Relaxed structures from a DFT study of O on Sb's site at the Sb core of the 90° Shockley partial in GaSb (F-43m)

They can include metastable forms and reference structures, such as a clean host or a free molecule. Learned potentials proposed many of the starting structures, and made any amorphous part.

The defect in the dipole's cell (Ga288OSb287, charge +1), relaxed in r2SCAN:
576
Lattice="21.2393 -21.3152 0.0118 23.7565 21.3152 -0.032 0 0 17.3492" pbc="T T T"
Sb 22.118 -18.218 0.011
Ga 24.592 -17.314 0.01
Sb 24.484 -14.656 0.007
Sb 16.974 -14.648 0.012
Ga 19.484 -13.756 0.014
Ga 26.949 -13.717 0.002
Sb 11.886 -11.1 0.027
Sb 19.449 -11.092 0.01
Sb 26.921 -11.073 0.002
Ga 21.958 -10.205 0.005
Sb 21.989 -7.544 0.006
Sb 29.425 -7.548 -0.001
Ga 31.92 -6.696 0.019
Ga 9.311 -6.618 0.018
Ga 16.993 -6.648 0.001
Ga 24.494 -6.645 0.001
Sb 9.217 -3.955 0.019
Sb 17.11 -3.987 -0.005
Sb 24.611 -3.981 0
Sb 31.966 -4.044 0.018
Ga 4.151 -3.103 0.019
Ga 19.659 -3.107 0
Sb 20.01 -0.46 0.002
Ga 1.227 0.439 0.032
Sb 38.352 3.045 0.006
Sb 22.844 3.111 -0.005
Sb 15.51 3.231 -0.001
Ga 17.987 4.049 0.001
Ga 25.364 4.027 -0.005
Ga 40.846 4.006 -0.008
Sb 33.088 6.607 0.021
Sb 18.058 6.681 0.004
Sb 25.485 6.681 0.001
Ga 35.625 7.519 -0.006
Ga 20.542 7.553 -0.008
Ga 28.008 7.552 0.003
Sb 20.585 10.198 -0.008
Sb 28.044 10.213 -0.006
Ga 15.632 11.037 0.016
Ga 30.567 11.103 0.012
Sb 23.035 13.744 -0.025
Sb 30.56 13.769 -0.002
Ga 18.067 14.56 -0.021
Ga 25.519 14.655 -0.01
Sb 25.414 17.308 -0.021
Sb 3.771 -0.45 0.099
Ga 8.599 0.43 0.078
Ga 33.064 3.914 0.068
Sb 15.593 13.672 0.062
Ga 34.469 -3.265 0.193
Ga 14.946 0.671 0.341
Sb 34.99 -0.686 0.702
Ga 12.657 0.662 1.338
Sb 37.632 -0.669 1.92
Sb 13.232 -3.861 2.002
Sb 11.872 3.153 2.021
Sb 30.637 -11.091 2.143
Ga 13.182 -6.549 2.094
Ga 15.863 -3.047 2.142
Sb 31.095 -0.483 2.12
Ga 42.51 0.439 2.137
Ga 26.27 0.479 2.094
Ga 7.027 4.056 2.12
Ga 14.282 4.145 2.132
Ga 9.407 7.596 2.095
Sb 21.666 17.261 2.15
Ga 24.127 18.184 2.147
Sb 18.384 -18.219 2.177
Ga 20.873 -17.309 2.182
Sb 20.75 -14.653 2.177
Sb 28.183 -14.62 2.152
Ga 15.656 -13.802 2.18
Ga 23.242 -13.76 2.173
Sb 15.656 -11.113 2.171
Sb 23.202 -11.102 2.17
Ga 33.144 -10.285 2.158
Ga 10.618 -10.162 2.194
Ga 18.182 -10.211 2.18
Ga 25.689 -10.196 2.171
Sb 33.122 -7.659 2.164
Sb 10.64 -7.465 2.18
Sb 18.219 -7.538 2.186
Sb 25.716 -7.541 2.169
Ga 20.746 -6.657 2.178
Ga 28.204 -6.644 2.161
Sb 5.46 -3.967 2.195
Sb 20.869 -3.994 2.183
Sb 28.292 -3.979 2.162
Ga 38.017 -3.283 2.167
Ga 23.392 -3.085 2.168
Ga 30.793 -3.141 2.186
Ga 7.968 -3.019 2.231
Sb 16.411 -0.432 2.244
Sb 23.724 -0.434 2.151
Ga 18.902 0.445 2.202
Ga 5.083 0.456 2.249
Sb 4.593 3.099 2.168
Sb 19.142 3.1 2.172
Sb 26.625 3.125 2.152
Ga 36.933 3.848 2.167
Ga 21.635 4.001 2.169
Ga 29.196 3.976 2.161
Sb 36.88 6.56 2.157
Sb 21.753 6.656 2.166
Sb 29.286 6.65 2.163
Sb 14.346 6.755 2.168
Ga 31.833 7.507 2.206
Ga 16.842 7.554 2.174
Ga 24.245 7.575 2.167
Sb 16.87 10.185 2.188
Sb 24.291 10.227 2.165
Sb 31.856 10.202 2.179
Ga 19.349 11.08 2.17
Ga 26.795 11.115 2.165
Sb 19.297 13.721 2.169
Sb 26.791 13.776 2.161
Ga 21.771 14.61 2.16
Ga 29.297 14.686 2.167
Sb 23.777 20.84 2.158
Ga 35.602 -6.823 2.276
Sb 34.278 3.013 2.292
Sb 35.57 -4.192 2.378
Sb 7.674 -0.358 2.414
Ga 33.544 0.447 2.609
Sb 12.667 -0.38 3.87
Ga 12.086 -2.974 4.225
Ga 38.667 0.431 4.204
Ga 29.865 0.463 4.245
Ga 10.667 4.109 4.218
Sb 10.646 6.739 4.246
Sb 22.126 -18.214 4.35
Sb 16.971 -14.662 4.34
Sb 24.478 -14.66 4.342
Ga 19.483 -13.768 4.342
Ga 26.953 -13.765 4.335
Sb 11.885 -11.111 4.349
Sb 19.452 -11.106 4.341
Sb 26.907 -11.117 4.332
Ga 14.4 -10.161 4.328
Ga 21.96 -10.215 4.339
Ga 29.387 -10.241 4.312
Sb 21.994 -7.554 4.339
Sb 29.379 -7.605 4.324
Sb 14.419 -7.467 4.301
Ga 31.883 -6.843 4.329
Ga 24.494 -6.647 4.336
Sb 31.88 -4.225 4.326
Sb 24.61 -3.987 4.333
Ga 4.117 -3.117 4.35
Ga 19.624 -3.085 4.348
Ga 27.106 -3.071 4.337
Sb 41.242 -0.504 4.253
Sb 27.368 -0.408 4.32
Ga 1.246 0.448 4.329
Sb 15.429 3.096 4.275
Sb 22.859 3.112 4.335
Sb 38.32 3.079 4.319
Sb 8.201 3.228 4.322
Ga 17.914 3.978 4.334
Ga 25.38 4.022 4.326
Ga 40.842 3.991 4.304
Sb 18.027 6.631 4.341
Sb 25.501 6.684 4.325
Ga 20.515 7.519 4.339
Ga 35.625 7.502 4.337
Ga 13.117 7.599 4.331
Ga 28.024 7.566 4.327
Sb 13.133 10.221 4.344
Sb 20.571 10.17 4.342
Sb 28.069 10.236 4.333
Ga 30.598 11.15 4.338
Sb 23.023 13.727 4.344
Sb 30.626 13.835 4.326
Ga 25.505 14.64 4.324
Sb 25.391 17.291 4.32
Ga 20.431 18.146 4.336
Ga 24.601 -17.31 4.35
Ga 16.966 -6.61 4.352
Ga 9.396 -6.496 4.357
Sb 39.225 -4.087 4.367
Sb 17.051 -3.937 4.362
Sb 9.418 -3.787 4.359
Sb 3.756 -0.461 4.35
Sb 19.988 -0.439 4.423
Ga 15.152 0.425 4.392
Ga 22.535 0.461 4.361
Sb 30.419 3.078 4.364
Sb 33.081 6.595 4.41
Ga 15.643 11.024 4.374
Ga 23.053 11.08 4.413
Sb 15.614 13.65 4.412
Ga 18.067 14.584 4.353
Ga 34.293 -3.289 4.539
Ga 33.047 3.899 4.47
Ga 8.787 0.662 4.688
Sb 33.801 -0.694 5.064
Ga 11.07 0.652 5.69
Sb 31.149 -0.661 6.26
Sb 37.666 -0.513 6.435
Ga 42.494 0.445 6.42
Sb 11.811 3.141 6.367
Ga 9.418 7.577 6.436
Sb 18.359 -18.216 6.511
Ga 20.856 -17.316 6.516
Sb 20.739 -14.658 6.516
Sb 28.181 -14.614 6.519
Ga 23.234 -13.771 6.514
Ga 15.708 -13.749 6.508
Sb 15.681 -11.077 6.491
Sb 23.193 -11.113 6.511
Sb 30.625 -11.099 6.48
Ga 33.112 -10.25 6.513
Ga 10.64 -10.164 6.52
Ga 18.203 -10.199 6.506
Ga 25.682 -10.216 6.5
Sb 25.699 -7.564 6.505
Sb 33.107 -7.624 6.527
Sb 10.648 -7.47 6.518
Sb 18.238 -7.536 6.502
Ga 20.761 -6.654 6.506
Ga 28.19 -6.697 6.498
Ga 13.185 -6.552 6.491
Sb 5.434 -4.001 6.508
Sb 20.883 -3.995 6.502
Sb 28.252 -4.05 6.503
Sb 13.224 -3.861 6.48
Ga 30.744 -3.264 6.477
Ga 37.963 -3.178 6.511
Ga 23.407 -3.087 6.505
Ga 7.93 -3.046 6.506
Sb 23.751 -0.434 6.52
Ga 26.243 0.54 6.518
Sb 4.592 3.108 6.51
Sb 19.118 3.089 6.506
Sb 26.579 3.205 6.546
Ga 14.296 4 6.46
Ga 21.623 3.996 6.497
Ga 29.15 4.021 6.505
Ga 37.042 3.98 6.525
Ga 7.037 4.066 6.519
Sb 14.311 6.65 6.479
Sb 21.749 6.653 6.511
Sb 29.259 6.683 6.515
Sb 36.953 6.65 6.5
Ga 16.795 7.517 6.502
Ga 31.806 7.545 6.549
Ga 24.258 7.553 6.496
Sb 16.866 10.156 6.549
Sb 31.873 10.225 6.501
Ga 19.36 11.054 6.514
Ga 26.771 11.105 6.493
Sb 19.308 13.689 6.516
Sb 26.784 13.759 6.49
Ga 29.289 14.659 6.485
Sb 21.681 17.22 6.522
Ga 24.125 18.19 6.488
Sb 23.798 20.851 6.464
Ga 35.595 -6.805 6.579
Sb 35.566 -4.175 6.648
Ga 15.818 -3.007 6.554
Sb 7.334 -0.434 6.611
Ga 4.853 0.446 6.558
Ga 18.674 0.448 6.581
Sb 34.517 3.061 6.636
Ga 21.804 14.529 6.563
Sb 16.071 -0.349 6.739
Sb 24.279 10.194 6.679
Ga 35.238 0.487 6.945
Sb 11.07 -0.411 8.199
Ga 30.136 0.461 8.544
Sb 14.457 -7.516 8.638
Ga 11.725 -2.998 8.551
Sb 41.389 -0.486 8.623
Sb 27.545 -0.429 8.598
Ga 38.907 0.425 8.553
Sb 30.468 3.103 8.636
Ga 10.679 4.086 8.556
Sb 10.633 6.713 8.604
Ga 13.116 7.552 8.644
Sb 28.113 10.205 8.619
Ga 25.494 14.636 8.642
Sb 22.117 -18.217 8.686
Ga 24.592 -17.315 8.685
Sb 24.485 -14.657 8.682
Sb 16.975 -14.645 8.684
Ga 19.485 -13.754 8.687
Ga 26.95 -13.719 8.675
Sb 11.895 -11.098 8.691
Sb 19.449 -11.091 8.683
Sb 26.92 -11.076 8.673
Ga 14.42 -10.194 8.666
Ga 21.958 -10.206 8.68
Ga 29.41 -10.202 8.652
Sb 29.425 -7.555 8.668
Sb 21.99 -7.544 8.681
Ga 31.917 -6.698 8.689
Ga 9.336 -6.608 8.69
Ga 16.995 -6.645 8.674
Ga 24.495 -6.649 8.677
Sb 39.207 -4.113 8.655
Sb 17.112 -3.983 8.668
Sb 24.613 -3.985 8.677
Sb 31.966 -4.047 8.689
Sb 9.225 -3.948 8.691
Ga 4.143 -3.116 8.688
Ga 19.661 -3.102 8.676
Ga 27.119 -3.076 8.668
Sb 20.011 -0.451 8.678
Ga 1.225 0.439 8.708
Ga 22.522 0.473 8.663
Sb 8.262 3.106 8.657
Sb 22.846 3.13 8.675
Sb 38.351 3.053 8.679
Sb 15.5 3.223 8.673
Ga 33.072 3.91 8.745
Ga 17.977 4.036 8.674
Ga 40.847 4.01 8.664
Ga 25.334 4.13 8.732
Sb 33.1 6.605 8.696
Sb 18.016 6.663 8.674
Ga 20.484 7.536 8.667
Ga 27.997 7.541 8.699
Ga 35.634 7.52 8.667
Sb 13.11 10.179 8.65
Sb 20.556 10.169 8.728
Ga 15.591 11.042 8.69
Ga 30.646 11.124 8.687
Sb 15.578 13.677 8.742
Sb 30.585 13.784 8.659
Ga 18.05 14.563 8.668
Sb 25.402 17.295 8.658
Ga 20.406 18.161 8.655
Sb 3.765 -0.46 8.773
Ga 8.598 0.428 8.75
Sb 25.417 6.844 8.766
Sb 23.067 13.584 8.775
Ga 34.467 -3.263 8.864
Ga 14.942 0.664 9.016
Ga 23.102 10.845 9.103
Sb 34.987 -0.684 9.371
Ga 12.654 0.657 10.014
Sb 37.626 -0.663 10.593
Sb 13.24 -3.856 10.677
Sb 11.865 3.148 10.696
Sb 28.181 -14.624 10.826
Ga 23.244 -13.759 10.847
Sb 15.659 -11.11 10.846
Sb 23.203 -11.102 10.845
Sb 30.621 -11.096 10.818
Ga 33.122 -10.287 10.833
Ga 25.692 -10.2 10.845
Sb 33.109 -7.661 10.839
Sb 25.717 -7.546 10.844
Ga 28.208 -6.661 10.835
Ga 13.195 -6.544 10.768
Sb 28.301 -4.001 10.837
Ga 38.004 -3.278 10.842
Ga 23.394 -3.085 10.842
Ga 15.87 -3.041 10.816
Sb 31.104 -0.49 10.795
Sb 23.726 -0.431 10.826
Ga 26.269 0.49 10.767
Ga 42.51 0.457 10.813
Sb 4.591 3.092 10.843
Sb 19.151 3.122 10.847
Sb 26.626 3.148 10.827
Ga 36.937 3.853 10.842
Ga 21.654 4.031 10.844
Ga 29.205 3.976 10.836
Ga 7.025 4.051 10.794
Ga 14.274 4.139 10.806
Sb 36.887 6.564 10.831
Sb 14.325 6.749 10.842
Sb 21.721 6.711 10.842
Sb 29.301 6.651 10.839
Ga 16.816 7.548 10.849
Ga 9.406 7.591 10.77
Ga 24.059 8.028 10.841
O 23.688 10.002 10.838
Ga 19.264 11.071 10.845
Ga 27.294 11.304 10.839
Sb 19.294 13.718 10.844
Sb 26.807 13.863 10.836
Ga 21.771 14.627 10.834
Ga 29.365 14.706 10.841
Sb 21.652 17.273 10.824
Ga 24.116 18.184 10.822
Sb 23.773 20.842 10.833
Sb 18.386 -18.205 10.853
Ga 20.876 -17.303 10.856
Sb 20.752 -14.649 10.851
Ga 15.662 -13.799 10.854
Ga 10.655 -10.155 10.868
Ga 18.184 -10.209 10.855
Sb 10.655 -7.459 10.855
Sb 18.22 -7.535 10.861
Ga 20.747 -6.656 10.852
Sb 5.466 -3.952 10.87
Sb 20.87 -3.991 10.858
Ga 30.798 -3.149 10.861
Ga 7.983 -3.015 10.905
Sb 16.418 -0.424 10.919
Ga 5.078 0.447 10.924
Ga 18.91 0.46 10.877
Ga 31.852 7.504 10.881
Sb 16.803 10.179 10.863
Sb 31.901 10.201 10.854
Ga 35.583 -6.819 10.951
Sb 34.287 3.01 10.967
Sb 35.56 -4.188 11.052
Sb 7.673 -0.356 11.089
Ga 33.55 0.445 11.286
Sb 12.666 -0.381 12.546
Ga 23.09 10.833 12.574
Ga 12.092 -2.974 12.901
Sb 41.231 -0.483 12.921
Ga 38.656 0.44 12.877
Ga 29.871 0.458 12.914
Sb 15.42 3.089 12.95
Ga 10.664 4.106 12.895
Ga 25.351 4.126 12.94
Sb 10.64 6.735 12.925
Sb 25.434 6.849 12.91
Sb 23.054 13.572 12.892
Sb 22.126 -18.213 13.025
Ga 24.601 -17.31 13.024
Sb 16.972 -14.659 13.017
Sb 24.478 -14.661 13.017
Ga 19.484 -13.767 13.018
Ga 26.954 -13.767 13.011
Sb 11.896 -11.109 13.033
Sb 19.452 -11.104 13.017
Sb 26.906 -11.12 13.01
Ga 14.408 -10.159 13.006
Ga 21.96 -10.216 13.014
Ga 29.386 -10.246 12.995
Sb 21.994 -7.555 13.013
Sb 29.379 -7.612 13.004
Sb 14.423 -7.464 12.979
Ga 31.88 -6.846 13.009
Ga 24.494 -6.651 13.01
Ga 16.969 -6.606 13.028
Ga 9.421 -6.487 13.035
Sb 31.88 -4.228 13.005
Sb 39.217 -4.083 13.036
Sb 24.611 -3.992 13.005
Sb 17.054 -3.933 13.038
Sb 9.425 -3.781 13.036
Ga 4.11 -3.13 13.03
Ga 19.627 -3.079 13.022
Ga 27.111 -3.087 13.001
Sb 3.751 -0.47 13.026
Sb 27.378 -0.426 12.974
Ga 1.245 0.449 13.004
Ga 22.539 0.471 13.03
Sb 22.862 3.132 13.005
Sb 30.43 3.074 13.033
Sb 38.319 3.086 12.995
Sb 8.198 3.226 12.998
Ga 17.904 3.964 13.01
Ga 40.843 3.995 12.982
Sb 17.984 6.613 13.02
Ga 20.457 7.501 13.013
Ga 35.635 7.504 13.012
Ga 13.111 7.597 13.013
Ga 28.014 7.556 12.983
Sb 20.544 10.139 12.954
Sb 13.103 10.219 13.021
Ga 15.601 11.028 13.05
Ga 30.682 11.171 13.015
Sb 30.65 13.849 13.014
Ga 18.05 14.585 13.013
Ga 25.481 14.622 13.021
Sb 25.379 17.279 12.991
Ga 20.413 18.178 12.991
Sb 19.991 -0.43 13.096
Ga 15.15 0.421 13.067
Ga 33.056 3.896 13.143
Sb 33.095 6.593 13.084
Sb 28.145 10.229 13.06
Sb 15.599 13.653 13.082
Ga 34.29 -3.289 13.218
Ga 8.788 0.661 13.365
Sb 33.802 -0.694 13.743
Ga 11.07 0.65 14.369
Sb 31.149 -0.661 14.936
Sb 11.811 3.141 15.044
Sb 24.28 10.195 14.993
Sb 37.665 -0.514 15.109
Ga 42.493 0.444 15.093
Ga 26.243 0.541 15.144
Sb 26.58 3.205 15.136
Ga 14.297 3.999 15.137
Ga 9.418 7.577 15.116
Ga 21.804 14.528 15.104
Sb 21.681 17.219 15.128
Sb 23.798 20.852 15.137
Sb 18.359 -18.217 15.189
Ga 20.856 -17.316 15.191
Sb 20.738 -14.659 15.192
Sb 28.18 -14.614 15.196
Ga 23.234 -13.771 15.189
Ga 15.708 -13.749 15.186
Sb 15.681 -11.077 15.171
Sb 23.193 -11.113 15.187
Sb 30.624 -11.099 15.165
Ga 33.111 -10.25 15.202
Ga 10.642 -10.164 15.201
Ga 18.204 -10.199 15.183
Ga 25.682 -10.216 15.177
Sb 25.699 -7.564 15.181
Sb 33.107 -7.624 15.206
Sb 10.649 -7.469 15.203
Sb 18.238 -7.536 15.178
Ga 20.761 -6.654 15.18
Ga 28.19 -6.697 15.176
Ga 13.185 -6.552 15.17
Sb 5.434 -4.002 15.185
Sb 20.883 -3.994 15.175
Sb 28.251 -4.049 15.178
Sb 13.224 -3.861 15.158
Ga 30.744 -3.263 15.154
Ga 37.963 -3.179 15.183
Ga 23.407 -3.087 15.174
Ga 7.93 -3.046 15.182
Ga 15.818 -3.006 15.23
Sb 23.752 -0.433 15.186
Ga 4.853 0.446 15.23
Sb 4.592 3.108 15.183
Sb 19.117 3.089 15.181
Ga 21.623 3.996 15.173
Ga 29.151 4.022 15.163
Ga 37.042 3.979 15.204
Ga 7.037 4.066 15.195
Sb 14.311 6.649 15.161
Sb 36.953 6.65 15.179
Sb 21.748 6.654 15.166
Sb 29.26 6.684 15.173
Ga 16.794 7.516 15.192
Ga 31.808 7.546 15.21
Ga 24.257 7.555 15.173
Sb 16.866 10.155 15.189
Sb 31.875 10.226 15.205
Ga 19.361 11.052 15.163
Ga 26.772 11.105 15.175
Sb 19.308 13.687 15.158
Sb 26.784 13.759 15.17
Ga 29.29 14.659 15.171
Ga 24.125 18.19 15.161
Ga 35.595 -6.806 15.256
Sb 35.566 -4.176 15.326
Sb 7.334 -0.435 15.288
Ga 18.674 0.449 15.258
Sb 34.518 3.06 15.314
Sb 16.072 -0.348 15.414
Ga 35.239 0.486 15.625
Sb 11.07 -0.412 16.877
Ga 11.717 -3.003 17.227
Ga 38.914 0.414 17.226
Ga 30.128 0.466 17.214
Ga 10.681 4.088 17.232
Ga 14.412 -10.196 17.344
Ga 29.411 -10.197 17.334
Sb 14.454 -7.518 17.316
Sb 39.215 -4.118 17.323
Ga 27.114 -3.061 17.333
Sb 41.397 -0.509 17.291
Sb 27.534 -0.41 17.253
Ga 22.519 0.464 17.332
Sb 8.264 3.108 17.333
Sb 30.458 3.108 17.306
Sb 10.637 6.716 17.283
Ga 13.121 7.553 17.326
Sb 13.139 10.18 17.327
Ga 23.068 11.097 17.262
Ga 20.424 18.127 17.31
